Within r2SCAN+rVV10, (EtCp)2Ru adsorbed on clean Pd(111) (coverage 0.95 per nm², intact) (remark: partly dissociated, with a bond stretched by over 18%) is found to have a Bader charge on the adsorbate (net, positive for electron loss) of 0.22 e and a Δφ upon adsorption of -1.79 eV.

Within HSE06 on r2SCAN geometries, an O atom (bonded to 1 In and 2 Ga at 1.81 to 2.09 Å) in amorphous In-Ga-Zn oxide (In:Ga:Zn = 2:3:1) (defect-free, quenched sample 6) (remark: such values missed their lab check; a learned potential made the glass) is found to have a ¹⁷O quadrupolar coupling constant C_Q of 4.68 MHz.

The reaction AlMe2* → AlMe* + Me* (further dissociation; following AlMe3 → AlMe2* + Me*; the grafted Al is bonded to two O of the surface) on pristine anatase TiO2(101) (1.16 nm² cell) was studied in r2SCAN+rVV10 (remark: not checked against measurements), where its Ea equals 0.67 eV and its reverse activation energy equals 0.10 eV.

Within r2SCAN-D4/SMD//B3LYP-D4, H2O, assisted by H3PO4, cleaving the Si-Si bond of Si(OH)2-Si in water on an edge of a ten-atom silicon cluster capped with H modelling a (100) surface (3 further explicit waters, etchant at 1 mol/L, an alternative to the lowest path found, associative path) (remark: this method missed its lab check) is found to have an effective activation Gibbs energy at 25 °C (maximum rise above the lowest preceding minimum, reactants included) of 83.2 kJ/mol.

Within rev-vdW-DF2, the surface reaction Si3H8_ad → SiH3SiHSiH3_ad + H_ad on Si-terminated MoSi2(112) (tetragonal phase) in the presence of 5.6 coadsorbed I per nm² (1.24 nm² cell) (remark: this method missed its lab check on clean surfaces' barriers; the barrier may be far too high, as the path may not begin at the reactant's lowest pose; the surface itself rearranges; the layer rearranges into a higher form than its reference, and a lower one may exist; the search may have missed a lower arrangement of the layer) is found to have an Ea,app (from the gas-phase reactant) of 0.80 eV and a transition-state destabilization relative to the clean surface, both energies referenced to the gas (positive = less stable) of 0.97 eV.

a HfSSe monolayer on a GaSe monolayer in AbbA BcA stacking, with HfSSe ordered Se-Hf-S from the bottom (sites lettered from the bottom, anions in capitals, strained to a common lattice) was studied in rev-vdW-DF2 (remark: not checked against measurements; sensitive to the choice of valence shells), where its interlayer spacing d (between the facing atomic planes) equals 3.135 Å.

The Li–B complex (Li_Be–B_Be) in wurtzite BeO [#186] (in its lowest form at each charge) was studied in hybrid DFT (HSE06) (remark: the pair may not be bound; not checked against measurements), where its relaxation volume (charge state -2, electron reservoir at the VBM) equals 11.4 Å³, its relaxation volume ΔV_rel of the -2 charge state, Fermi energy at the conduction band edge equals -4.6 Å³, its linear strain dependence of the formation energy under in-plane biaxial tension on (001), defect charge -2, Fermi level pinned at the valence band edge equals -408 meV/%, its strain sensitivity of the defect formation energy under [100] uniaxial tensile stress, signed minimum over orientations (q = -2, Fermi level at VBM) equals -188 meV/% and its max ∂E_form/∂ε for [100] uniaxial stress, tension positive, maximum taken over orientations, charge state q = -2, εF = VBM equals -92 meV/%.

Interstitial Rh in beta-Si3N4 [P63/m] (charge +2, spin 1/2, about Ci symmetry, nucleus: Si with 4 N at 1.70 to 1.78 Å, 2.81 Å from the atom with the most spin, mean of 2 alike) was studied in r2SCAN on HSE06 geometries (remark: the isotropic part lacks core polarization), where its isotropic hyperfine constant a(²⁹Si) equals -0.58 MHz and its b(²⁹Si) (A∥ = a + 2b) equals -0.72 MHz.

RuO4 adsorbed on Ru/Si-terminated CsCl-type RuSi(110) precovered with 12.3 H per nm² (0.97 nm² cell) was studied in rev-vdW-DF2 (remark: the surface itself rearranges; the layer rearranges into a higher form than its reference, and a lower one may exist; an adsorbed state may be short-lived), where its shortest ruthenium-ruthenium bond from adsorbate to surface equals 2.37 Å, its shortest Ru–Si bond length between adsorbate and surface equals 2.89 Å, its shortest O–Si bond length between adsorbate and surface equals 1.67 Å, its shortest O–Ru bond length between adsorbate and surface equals 2.26 Å and its longest Ru-O bond length in the adsorbate equals 2.09 Å.

Within LAK on r2SCAN geometries, a Ga atom (bonded to 5 O; 2.79 Å from the defect) at interstitial H (charge -1; as a hydroxyl; nearest metals Ga at 2.4 Å, Ga at 2.7 Å, Ga at 2.7 Å, In at 2.7 Å and In at 2.8 Å) in amorphous In-Ga-Zn oxide (In:Ga:Zn = 1:3:2) (remark: such values missed their lab check; a learned potential made the glass; metals trap two of the electrons, and in HSE06 such forms are almost never as stable as charge +1) is found to have a quadrupole interaction constant C_Q of the ⁷¹Ga nucleus of 15.5 MHz.

a 4-atom Bi cluster on a free monolayer of MoS2, with one top S in 16 missing (unreacted with the surface) was studied in rev-vdW-DF2 (remark: the same calculation in r2SCAN+rVV10 missed its lab check; only one of the forms has an atom in the vacancy), where its E(heaped or upright) − E(flat-lying) equals -2.02 eV.

Within DFT (r2SCAN), AlSb (F-43m) with Zn on 1.56% of the Al sites (2.7×10²⁰ cm⁻³) (periodic array of neutral dopants, at the undoped r2SCAN+rVV10 lattice, no spin-orbit coupling) (remark: not checked against measurements) is found to have an εv − εF for the undoped host with a jellium background at matched hole concentration of 0.110 eV.

The N–Zr complex (N_i–Zr_Hf) in m-HfO2 (charge +3, atom: Zr with 6 O at 1.99 to 2.31 Å and 1 N at 2.36 Å, part of the defect) was studied in DFT (r2SCAN), where its Zr Bader charge q (ground state) equals 2.58 e.

Within hybrid DFT (HSE06), the H–Zr complex (H_i–Zr_La) in A-La2O3 (charge +1, spin 1/2, about C1 symmetry, nucleus: O with 1 Zr at 2.17 Å and 3 La at 2.48 to 2.57 Å, 2.52 Å from the atom with the most spin) (remark: this charge is never the stable one) is found to have a ¹⁷O principal hyperfine coupling constant (smallest in magnitude) of -5.78 MHz, a ¹⁷O HFC principal value Aii (second largest in magnitude) of -6.05 MHz, an oxygen-17 hyperfine interaction tensor eigenvalue farthest from zero of -19.4 MHz and an A_iso^core(¹⁷O) of 2.83 MHz.

Within ωB97M-V/SMD//B3LYP-D4 with 12 explicit outer waters, the aqueous equilibrium [Zn(H2PO4)2(H2O)3] + H2PO4⁻ ⇌ [Zn(H2PO4)3(H2O)3]⁻ (ligand, in any protonation state: phosphate) (remark: this method missed its lab check; the method's mean absolute error on like measurements is 2.5 log units) is found to have a decadic logarithm of the complexation constant at 25 °C of -1.0 and a standard Gibbs free energy of reaction at 25 °C of 5.8 kJ/mol.

A freestanding NW (wire axis ∥ [100], D = 0.83 nm) of Ta2Si [#140] (21 atoms per repeat, as Ta14Si7) was studied in RPBE on rescaled r2SCAN geometries (remark: functionals differ widely on its moments), where its N(EF) equals 0.475 states/(eV atom).

One impact of a neutral 75 eV Ar atom on adsorbate-free Mo(110) (incident along the normal, aimed at a point 0.1 Å from the middle of the widest gap between the top atoms, on a line that passes 1.56 Å from Mo at the top and 1.72 Å from Mo at the top, slab at 0 K, depths below the host's highest atom, negative above it) was studied in r2SCAN molecular dynamics (remark: one trajectory, not a mean), where its instantaneous separation r between the projectile and its nearest neighbour at 22.1 fs equals 1.67 Å, its instantaneous separation r between the projectile and its nearest neighbour at 26.4 fs equals 1.61 Å, its instantaneous separation r between the projectile and its nearest neighbour at 30.4 fs equals 1.31 Å, its instantaneous separation r between the projectile and its nearest neighbour at 68.8 fs equals 2.51 Å, its instantaneous separation r between the projectile and its nearest neighbour at 163.4 fs equals 2.57 Å and its instantaneous separation r between the projectile and its nearest neighbour at 225.9 fs equals 3.10 Å.

the aqueous cleavage of the Si-O bond of SiF-O at a corner of the prism Si6O9, on the edge between its two triangles, whose other corners bear H (a cluster model of SiO2) by F⁻ (3 further explicit waters, etchant at 1 mol/L, associative path) was studied in B3LYP-D4/C-PCM (remark: this method missed its lab check), where its Gibbs energy change at 25 °C on going from the structure at the foot of the ωB97M-V barrier to the one at its top equals 52.8 kJ/mol.

Within dielectric-dependent r2SCAN hybrid on r2SCAN geometries, Te on Ge's site at the Lomer edge dislocation in Ge [Fd-3m] (Burgers vector 1/2⟨110⟩, line along ⟨110⟩, glide plane (001), core structure: 5/7 ring, one defect per 16.1 Å of line) (remark: the same calculation in r2SCAN missed its lab check in Si; an electronic state is unsure; the crystal between the cell's cores is strongly sheared) is found to have a defect–dislocation binding energy (>0 attractive), Fermi level 12% up the band gap, core charge +1, bulk charge +2 of 0.75 eV.

Within hybrid DFT (HSE06), the Sn–O complex (Sn_C–O_C) in C [#227] (charge -1, spin 1/2, about C1 symmetry, nucleus: C with 3 C at 1.48 to 1.50 Å and 1 Sn at 2.52 Å, with the most spin) is found to have a smallest-magnitude principal component of the carbon-13 HFC tensor of 75.7 MHz, an intermediate-magnitude principal value of the ¹³C hyperfine tensor of 77.4 MHz, a ¹³C hyperfine principal value Azz (largest in magnitude) of 296 MHz and a core polarisation term of the ¹³C isotropic HFCC of -87.8 MHz.

Within a mean-field microkinetic model on r2SCAN+rVV10//rev-vdW-DF2 (worse than guessing on published processes), thermal ALD of Ni2Si on Ni-terminated δ-Ni2Si(100) (axes b < a < c) from Ni(CO)4, then Si3H8 (doses: 10 Pa for 2 s then 100 Pa for 10 s, with 5 s purges) (remark: this model missed its lab check; growth from the precursor alone may be false; the model has no sink for the precursor's carbon, so any that stays limits growth; saturation is unsure, as dense layers rebuild the surface; unlimited, CVD-like growth from an endless supply of gas, off the film's composition, with solid SiO2 favoured) is found to have a net growth per cycle (GPC) of Ni at 100 °C of 690 atoms/nm² and a net growth per cycle (GPC) of Si at 100 °C of 1100 atoms/nm².

The band of the antisymmetric C-H stretch of CH3 bonded to Hf (2 modes per cell) at the reacting site after the step O-H* + Hf(MeCp)2Me(OMe) → O-Hf(MeCp)2Me* + MeOH on α-cristobalite SiO2(101) with 4.9 single silanols per nm² (1.6 nm² cell) was studied in DFT (PBEsol) (remark: such values missed their lab check in r2SCAN+rVV10; the product may have lower forms), where its harmonic vibrational frequency (intensity-weighted average) equals 3018 1/cm.

An O atom (bonded to 1 In, 1 Ga and 1 Zn; 2.73 Å from the defect) at an O vacancy holding one H (charge -1; as H on metal; the missing O was bonded to 1 In, 1 Ga and 2 Zn; nearest metals Zn at 1.3 Å, Ga at 1.9 Å, Zn at 1.9 Å, In at 2.6 Å and Ga at 3.2 Å) in amorphous InGaZnO4 generated with a cooling rate of 3 K/ps was studied in DFT (r2SCAN) (remark: such values missed their lab check; a learned potential made the glass; it may ionize in a larger cell; metals trap two of the electrons, and in HSE06 such forms are almost never as stable as charge +1; the sign means little, as η is near 1), where its ¹⁷O quadrupolar coupling constant C_Q equals 4.22 MHz and its EFG asymmetry parameter η equals 0.92.

Within DFT (r2SCAN), the O-site Cl dopant in amorphous InGaZnO (In/Ga/Zn = 1/4/1) (at an O site originally bonded to Ga at 1.85 Å, Ga at 1.90 Å, Ga at 2.13 Å, Zn at 2.20 Å, Fermi level at the conduction band minimum, against ½Cl2 and ½O2) (remark: a learned potential made the glass; not checked against measurements; one site in one model) is found to have an E_f (q = +1) of 2.63 eV.